Simulation summary

Formula & Space group & Case & Theory & Remark & Result \\
\hline
Ta3Cu & P4/mmm & - & SOGGA & - & lowest optical phonon at the zone centre (negative if imaginary) 114.0 cm⁻¹ \\
BaAuZn2 & R3m & - & DFT-PBEsol & - & lowest optical phonon at the zone centre (negative if imaginary) 52.43 cm⁻¹; resistivity from phonons at 300 K (in the basal plane) 25.75 μΩ cm; resistivity from phonons at 300 K (along c) 78.83 μΩ cm; electron-phonon coupling constant λ 0.686; electrons' mean free path at 300 K 4.640 nm \\
W2SO5 & P4mm & +1.5% biaxial strain parallel to (110) & DFT-HSE06 & doubtful: two programs disagree under PBEsol & lowest optical phonon at the zone centre (negative if imaginary) -129.3 cm⁻¹ \\
Ba2SrSc & P4mm & - & r2SCAN+SOC & - & lowest optical phonon at the zone centre (negative if imaginary) 41.69 cm⁻¹ \\
Na2HgSiSe4 & I-42m & - & DFT-PBEsol & - & lowest optical phonon at the zone centre (negative if imaginary) 30.06 cm⁻¹ \\
wurtzite CdS & - & -0.75% [1-100] uniaxial strain & DFT-HSE06 & - & lowest optical phonon at the zone centre (negative if imaginary) 45.32 cm⁻¹ \\
CaFeRuGe2 & I-4m2 & - & DFT-HSE06 & - & lowest optical phonon at the zone centre (negative if imaginary) 125.8 cm⁻¹ \\
CsKBrI & R3m & - & PBEsol+D3 & - & lowest optical phonon at the zone centre (negative if imaginary) 60.13 cm⁻¹ \\
ε-Au3In & - & pressure: 3 GPa & PET-OMAD-S (machine-learned potential) & - & lowest optical phonon at the zone centre (negative if imaginary) 39.00 cm⁻¹ \\
YMoN3 & Ama2 & +1.5% biaxial strain in the (010) plane, other dimensions held & DFT-PBEsol & - & lowest optical phonon at the zone centre (negative if imaginary) 63.63 cm⁻¹ \\
TiVGe & I4/mmm & +1% [100] uniaxial strain & MACE-MPA-0 (machine-learned potential) & - & lowest optical phonon at the zone centre (negative if imaginary) 126.4 cm⁻¹ \\
CaIr2SiSn & I4mm & - & PET-OMAD-S (machine-learned potential) & - & lowest optical phonon at the zone centre (negative if imaginary) 110.7 cm⁻¹ \\
LaRu2SiAs & I4mm & - & PET-OMAD-S (machine-learned potential) & - & lowest optical phonon at the zone centre (negative if imaginary) 101.4 cm⁻¹ \\
FrScS2 & P63/mmc & - & DFT-HSE06 & - & lowest optical phonon at the zone centre (negative if imaginary) 36.09 cm⁻¹ \\
CuNiSn4 & P4/mmm & - & DFT-HSE06 & - & lowest optical phonon at the zone centre (negative if imaginary) 64.64 cm⁻¹ \\
Li3PSe4 & I-42m & - & DFT (LDA) & - & lowest optical phonon at the zone centre (negative if imaginary) 43.26 cm⁻¹; mean electronic relative permittivity 5.581; long-wavelength refractive index (mean over directions) 2.362; birefringence (extraordinary less ordinary index) 0.102 \\
Au3InAl2 & P4/mmm & - & DFT-PBEsol & - & lowest optical phonon at the zone centre (negative if imaginary) 14.96 cm⁻¹ \\
Co2FeAl & Fm-3m & -2% biaxial strain in the (001) plane & EAM (force field) & - & lowest optical phonon at the zone centre (negative if imaginary) 194.4 cm⁻¹ \\
BaZnCuSi & R3m & - & PET-MAD-S 1.6 (machine-learned potential) & - & lowest optical phonon at the zone centre (negative if imaginary) 88.93 cm⁻¹ \\
PdAuZn & I4mm & under biaxial strain of +2.25% in the (001) plane, other dimensions fixed & DFT-HSE06 & - & lowest optical phonon at the zone centre (negative if imaginary) 88.94 cm⁻¹ \\
Cd5S2SeTe2 & R3m & - & DFT-r2SCAN & - & lowest optical phonon at the zone centre (negative if imaginary) 22.23 cm⁻¹ \\
Ba2BiNbO6 & C2/m & - & MACE-MPA-0 (machine-learned potential) & - & lowest optical phonon at the zone centre (negative if imaginary) 38.00 cm⁻¹ \\
Cd3Hg2S5 & R3m & - & DFT-r2SCAN & - & lowest optical phonon at the zone centre (negative if imaginary) 19.87 cm⁻¹ \\
In2Al2SbAs3 & P-4m2 & +0.75% [001] uniaxial strain & DFT-r2SCAN & - & lowest optical phonon at the zone centre (negative if imaginary) 39.77 cm⁻¹ \\